According to DFT (r2SCAN), PrGdCu2O2S2 (#99) has a ΔHf of -2.18 eV atom⁻¹.
According to r²SCAN+rVV10, BaCaCdBr6 (barium calcium cadmium bromide) (#163) has a ΔHf of -1.91 eV atom⁻¹.